Calculated properties

Compound & Method & Work of separation [J m-2] & Minimum atom–atom distance between film and substrate [angstrom] & Interface dipole potential [eV] \\
\hline
Bi2O2S(021) deposited on Ba2PCl(01-12), fit 2 & r2SCAN+rVV10 & 0.731 & 2.53 & 1.77 \\